## Bi1 S3 Sb1 in No. 62
r2SCAN+rVV10 results
mean phonon frequency (Bi): 75 cm-1
mean phonon frequency (Sb): 100 cm-1
mean phonon frequency (S): 203 cm-1

## monoclinic titanium monoxide in No. 12
r2SCAN+U results
mean phonon frequency: 349 cm-1
Debye temperature of the mean phonon frequency: 669 K
widest phonon gap: 30 cm-1
zero point energy: 64.9 meV/atom
isochoric specific heat at 298 K: 0.611 J/(g K)
expt.: TiO (phase not stated): Debye temperature 436 K (calorimetric, from heat capacity near 40 K, apparently counted per formula unit rather than per atom)